Calculated properties

bare (-111) surface of the monoclinic polymorph of ZrO2, ordered monolayer of the phosphonic acid C11H25O4P (R-PO(OH)2 → RPO3H* + H*, R = 11-hydroxyundecyl, H* on a surface anion), grafting density 4.51 molecules/nm², 2 per simulation cell
functional: rev-vdW-DF2
remark: this kind of calculation missed its lab check; such tilts were far too large; a proton has passed between the heads, so the equation gives their average form
average tail tilt angle from the surface normal: 36.5 degrees

pristine (110) facet of Ta, ordered monolayer of the thiol C11H24S (R-SH → RS* + ½ H2, R = undecyl), grafting density 3.72 molecules/nm², 2 per simulation cell
functional: rev-vdW-DF2
remark: this kind of calculation missed its lab check; such tilts were far too large
average tail tilt angle from the surface normal: 49 degrees

pristine (10-10) surface of wurtzite ZnO, ordered monolayer of the sulfonic acid C6H6O3S (R-SO3H → RSO3* + H*, R = phenyl, H* on a surface anion), grafting density 3.98 molecules/nm², 2 per simulation cell
functional: rev-vdW-DF2
remark: this kind of calculation missed its lab check; such tilts were far too large
average tail tilt angle from the surface normal: 32.5 degrees